With r2SCAN on HSE06 geometries, we obtain for Ga on In's site in bixbyite In2O3 [Ia-3] (charge +1, spin 1/2, on the In site with 6 O at a mean 2.18 Å, about C1 symmetry, nucleus: In with 6 O at 2.12 to 2.23 Å, 2.23 Å from the atom with the most spin) (remark: the isotropic part lacks core polarization) an A_iso(¹¹⁵In) of -168 MHz and a ¹¹⁵In anisotropic HF coupling A_aniso (A∥ = A_iso + 2A_aniso) of -3.86 MHz.

With PBEsol on HSE06 geometries, we obtain for a defect pair of antisite Ga on the Zn sublattice and a vacancy on the In sublattice (GaZn–VIn) in IGZO [P2/m] (Ga and Zn ordered in rows, charge -1, spin 1/2, on the In site with 6 O at a mean 2.19 Å, about Cs symmetry, nucleus: In with 6 O at 2.11 to 2.29 Å, 3.97 Å from the atom with the most spin, mean of 2 alike) (remark: the isotropic part lacks core polarization) an A_iso(¹¹⁵In) of -13.8 MHz and a ¹¹⁵In anisotropic HF coupling A_aniso (A∥ = A_iso + 2A_aniso) of 0.17 MHz.